Computed values

[PET-OMat-S (machine-learned potential)] ZnPbS2 (P4/mmm, No. 123): volume = 22.5 Å³ per atom